DFT results

We ran rev-vdW-DF2 on the reaction Ru(C2H5)Cp(CO)2* + O* → Ru(C2H5)(CO)2* + cyclo[CH(O)CHCHCHCH]* on Ru(10-15) (remark: the saddle is only one stage's, and another may be higher; DFT didn't follow the whole path; the saddle is mainly another motion than the bond's breaking) and found that its Ru-C separation at the saddle point for the dissociating bond is 2.41 Å, its dTS(C-O), forming bond is 1.43 Å, its ν_imag of the transition state (magnitude, slab frozen) is 125 cm-1, its transition-state net Bader charge of the adsorbate is -1.67 e and its zero-point energy correction to the forward activation energy is -0.01 eV.